Simulation summary

With r²SCAN on HSE06 geometries, we obtain for Cl on O's site next to F on O's site in α-Al2O3 (space group R-3c) (charge -1, spin 1/2, about C1 symmetry, nucleus: Al with 5 O at 1.83 to 2.14 Å, 2.48 Å from the atom with the most spin) (remark: this charge is never the stable one) a quadrupole coupling eQVzz/h of ²⁷Al of -13.2 MHz and a net spin on the atom (in its Voronoi cell) of 0.153 electrons.

With r²SCAN on HSE06 geometries, we obtain for palladium on the aluminum site (PdAl) in wurtzite aluminum nitride (space group P63mc, no. 186) (charge 0, spin 3/2, about C3v symmetry, nucleus: Al with 4 N at 1.87 to 1.90 Å, 3.11 Å from the atom with the most spin, mean of 3 alike) a quadrupole coupling eQVzz/h of ²⁷Al of 2.43 MHz and a net spin on the atom (in its Voronoi cell) of 0.006 electrons.